Simulation summary

Zn impurity in a Σ3 [1-10](112) symmetric tilt boundary of FCC Ir, substitutional at Ir site, 5.52 solute atoms/nm²; r²SCAN + Landauer transport (remark: this method missed its lab check on pure metals' clean boundaries; may not be converged); excess specific resistance relative to the clean boundary 0.434 fΩ m²; area-specific resistance 1.01 fΩ m²; average reflection probability R 66.8 %; Landauer conductance divided by cross-sectional area 0.6627 ×10¹⁵ S/m²
Si at the Σ = 9 (114)[1-10] symmetric tilt grain boundary in bcc W, substitutional at W site, 2.35 solute atoms/nm²; r²SCAN + Landauer transport (remark: this method missed its lab check on pure metals' clean boundaries; may not be converged; the boundary changed form in its last relaxation); excess specific resistance relative to the clean boundary 0.1 fΩ m²; area-specific resistance 1.42 fΩ m²; average reflection probability R 55.3 %; Landauer conductance divided by cross-sectional area 0.3892 ×10¹⁵ S/m²
CsCl-type NiAl bicrystal with P-for-Al substitution at its Σ5 (210)[001] symmetric tilt boundary, areal solute density 5.45 atoms/nm²; r²SCAN + Landauer transport (remark: this method missed its lab check on pure metals' clean boundaries; may not be converged); excess specific resistance relative to the clean boundary 0.151 fΩ m²; area-specific resistance 0.968 fΩ m²; average reflection probability R 49.6 %; Landauer conductance divided by cross-sectional area 0.5126 ×10¹⁵ S/m²